Relaxed structures from a DFT study of CO adsorbed on Si(111), with one OH on each top Si atom

They can include metastable forms and reference structures, such as a clean host or a free molecule. Learned potentials proposed many of the starting structures, and made any amorphous part.

A slab (CH18O10Si54), relaxed in r2SCAN+rVV10 with the first 27 atoms held:
83
Lattice="11.531 0 0 -5.7655 9.9862 0 0 0 28" pbc="T T F"
H 1.922 1.11 5
H 5.765 1.11 5
H 9.609 1.11 5
H 0 4.439 5
H 3.844 4.439 5
H 7.687 4.439 5
H -1.922 7.768 5
H 1.922 7.768 5
H 5.765 7.768 5
Si 1.922 1.11 6.495
Si 5.766 1.11 6.495
Si 9.609 1.11 6.495
Si 0 4.438 6.495
Si 3.844 4.438 6.495
Si 7.687 4.438 6.495
Si -1.922 7.767 6.495
Si 1.922 7.767 6.495
Si 5.766 7.767 6.495
Si 0 0 7.28
Si 3.844 0 7.28
Si 7.687 0 7.28
Si -1.922 3.329 7.28
Si 1.922 3.329 7.28
Si 5.766 3.329 7.28
Si -3.844 6.657 7.28
Si 0 6.657 7.28
Si 3.844 6.657 7.28
Si -0.001 0.003 9.628
Si 7.688 0.004 9.628
Si -1.922 3.328 9.629
Si 1.92 3.334 9.629
Si 5.768 3.334 9.63
Si 0.006 6.655 9.63
Si 3.844 6.656 9.633
Si 7.682 6.655 9.63
Si -1.922 9.982 9.62
Si 0.001 2.221 10.418
Si 3.844 2.215 10.386
Si 7.687 2.221 10.42
Si -1.921 5.549 10.404
Si 1.927 5.549 10.436
Si 5.762 5.549 10.436
Si -3.843 8.876 10.404
Si 0.001 8.876 10.404
Si 3.844 8.877 10.411
Si 3.844 2.182 12.726
Si 0.004 2.193 12.774
Si 7.686 2.194 12.777
Si -1.921 5.519 12.753
Si 1.93 5.52 12.802
Si 5.759 5.521 12.802
Si -3.84 8.848 12.754
Si -0.002 8.848 12.754
Si 3.844 8.852 12.763
Si 1.933 1.074 13.531
Si 5.756 1.074 13.531
Si 9.612 1.076 13.546
Si -0.006 4.407 13.55
Si -1.921 7.728 13.532
Si 1.918 7.748 13.545
Si 5.77 7.748 13.545
Si 3.845 4.366 13.56
Si 7.695 4.409 13.551
O 9.615 0.949 15.212
O 1.964 0.963 15.198
O 5.721 0.961 15.199
O 3.845 4.111 15.205
O -0.04 4.303 15.217
O 7.729 4.31 15.219
O -1.921 7.602 15.2
O 1.89 7.704 15.217
O 5.798 7.708 15.217
H 1.843 8.57 15.64
H 5.848 8.574 15.638
H 2.07 1.804 15.657
H 5.62 1.802 15.659
H 9.629 1.787 15.686
H -0.104 5.147 15.677
H 7.803 5.155 15.675
H -1.916 8.442 15.672
H 3.85 4.892 15.78
C 3.853 6.524 17.101
O 3.853 7.432 17.765

A slab (CH18O10Si54), relaxed in r2SCAN+rVV10 with the first 27 atoms held:
83
Lattice="11.531 0 0 -5.7655 9.9862 0 0 0 28" pbc="T T F"
H 1.922 1.11 5
H 5.765 1.11 5
H 9.609 1.11 5
H 0 4.439 5
H 3.844 4.439 5
H 7.687 4.439 5
H -1.922 7.768 5
H 1.922 7.768 5
H 5.765 7.768 5
Si 1.922 1.11 6.495
Si 5.766 1.11 6.495
Si 9.609 1.11 6.495
Si 0 4.438 6.495
Si 3.844 4.438 6.495
Si 7.687 4.438 6.495
Si -1.922 7.767 6.495
Si 1.922 7.767 6.495
Si 5.766 7.767 6.495
Si 0 0 7.28
Si 3.844 0 7.28
Si 7.687 0 7.28
Si -1.922 3.329 7.28
Si 1.922 3.329 7.28
Si 5.766 3.329 7.28
Si -3.844 6.657 7.28
Si 0 6.657 7.28
Si 3.844 6.657 7.28
Si 3.838 -0.001 9.63
Si 7.699 0.001 9.631
Si 1.922 3.331 9.627
Si 5.768 3.319 9.62
Si 9.603 3.336 9.631
Si -3.838 6.665 9.631
Si -0.003 6.653 9.628
Si 3.838 6.662 9.625
Si -5.763 9.982 9.631
Si -0.005 2.22 10.395
Si 3.844 2.22 10.408
Si 7.687 2.218 10.427
Si 1.921 5.548 10.417
Si 5.765 5.543 10.37
Si -1.923 5.552 10.436
Si -3.844 8.879 10.443
Si 0.006 8.877 10.388
Si 3.852 8.874 10.434
Si -0.012 2.195 12.739
Si 5.762 5.512 12.7
Si 0.02 8.849 12.728
Si 3.843 2.195 12.76
Si 7.684 2.194 12.787
Si -1.928 5.532 12.802
Si 1.922 5.521 12.773
Si 3.867 8.844 12.799
Si -3.836 8.859 12.814
Si 1.909 1.109 13.542
Si 5.756 1.061 13.533
Si 0 4.395 13.541
Si 3.857 4.411 13.527
Si 7.662 4.418 13.541
Si 1.93 7.737 13.543
Si 9.613 1.08 13.553
Si 5.787 7.688 13.554
Si -1.886 7.76 13.557
O 5.711 0.871 15.196
O 9.619 0.996 15.22
O 1.892 1.117 15.213
O 0.026 4.217 15.206
O 3.9 4.328 15.195
O 7.58 4.363 15.207
O 5.803 7.396 15.197
O 1.899 7.642 15.211
O -1.809 7.745 15.228
H 1.754 1.987 15.606
H 3.99 5.178 15.64
H 7.292 5.187 15.617
H -1.392 8.528 15.607
H 5.627 1.685 15.704
H 9.674 1.842 15.676
H 0.031 5.039 15.708
H 2.024 8.479 15.671
H 6.154 8.086 15.779
C -4.032 9.009 17.17
O -3.203 9.423 17.807

A slab (CH18O10Si54), relaxed in r2SCAN+rVV10 with the first 27 atoms held:
83
Lattice="11.531 0 0 -5.7655 9.9862 0 0 0 28" pbc="T T F"
H 1.922 1.11 5
H 5.765 1.11 5
H 9.609 1.11 5
H 0 4.439 5
H 3.844 4.439 5
H 7.687 4.439 5
H -1.922 7.768 5
H 1.922 7.768 5
H 5.765 7.768 5
Si 1.922 1.11 6.495
Si 5.766 1.11 6.495
Si 9.609 1.11 6.495
Si 0 4.438 6.495
Si 3.844 4.438 6.495
Si 7.687 4.438 6.495
Si -1.922 7.767 6.495
Si 1.922 7.767 6.495
Si 5.766 7.767 6.495
Si 0 0 7.28
Si 3.844 0 7.28
Si 7.687 0 7.28
Si -1.922 3.329 7.28
Si 1.922 3.329 7.28
Si 5.766 3.329 7.28
Si -3.844 6.657 7.28
Si 0 6.657 7.28
Si 3.844 6.657 7.28
Si 0 0.013 9.633
Si -1.918 3.338 9.622
Si 1.911 3.338 9.624
Si 5.763 3.368 9.619
Si 0.002 6.648 9.633
Si -3.842 6.665 9.642
Si 3.847 6.672 9.644
Si -1.917 9.971 9.62
Si 1.927 9.97 9.621
Si 3.847 2.218 10.333
Si 7.677 2.217 10.33
Si -0.006 2.228 10.427
Si -1.924 5.549 10.433
Si 1.931 5.55 10.431
Si -3.85 8.886 10.428
Si 0.007 8.866 10.413
Si 5.766 5.583 10.474
Si 3.858 8.89 10.45
Si 3.87 2.143 12.648
Si 7.668 2.139 12.641
Si -0.016 2.201 12.784
Si 5.764 5.365 12.842
Si -1.936 5.502 12.793
Si 1.948 5.505 12.79
Si 0.025 8.806 12.765
Si -3.795 8.887 12.786
Si 3.845 8.897 12.817
Si 5.766 1.044 13.492
Si 1.966 1.136 13.485
Si 3.821 4.271 13.532
Si 7.717 4.272 13.524
Si 9.546 1.138 13.555
Si 0.01 4.416 13.564
Si -1.904 7.717 13.573
Si 1.96 7.717 13.582
Si 5.808 8.436 14.029
C 5.777 6.608 14.357
O 5.73 0.997 15.156
O 2.046 1.133 15.165
O 9.342 1.226 15.197
O 3.816 4.029 15.182
O 7.737 4.019 15.173
O 0.033 4.309 15.221
O -1.877 7.624 15.232
O 1.939 7.622 15.24
O 5.802 9.252 15.441
H 8.959 2.056 15.512
O 5.767 6.059 15.461
H 0.655 0 15.591
H 5.632 1.851 15.591
H 2.213 1.995 15.57
H 4.295 4.718 15.669
H 7.276 4.704 15.681
H 0.043 5.143 15.703
H 2.087 8.445 15.719
H -1.758 8.455 15.704
